First-principles data

According to harmonic transition-state theory on RPBE//rev-vdW-DF2, CH3F* dissociation to CH3* + F* at the (321) surface of molybdenum has a base-10 logarithm of the forward reaction rate constant in s⁻¹ at 200 °C of 6.9, a base-10 logarithm of the forward reaction rate constant in s⁻¹ at 300 °C of 7.7, a base-10 logarithm of the forward reaction rate constant in s⁻¹ at 400 °C of 8.3, a log10 of the backward rate constant in site⁻¹ s⁻¹ at 300 °C and unit coverages of -16.5 and a log10 of the reactive uptake coefficient per gas-surface collision at T = 300 °C of -6.7.
According to harmonic transition-state theory on rev-vdW-DF2, AlH3Cl* dissociation to AlH3* + Cl* at the (0001) surface of ruthenium (remark: this method missed its lab check on barriers; DFT didn't follow the whole path) has a base-10 logarithm of the forward reaction rate constant in s⁻¹ at 200 °C of 4.4, a base-10 logarithm of the forward reaction rate constant in s⁻¹ at 300 °C of 5.8, a base-10 logarithm of the forward reaction rate constant in s⁻¹ at 400 °C of 6.8 and a log10 of the backward rate constant in site⁻¹ s⁻¹ at 300 °C and unit coverages of 8.9.